## Hf2ZrTi2N5 in Imm2
PW91 results
DOS near EF (about ±0.2 eV): 0.351 states/eV per atom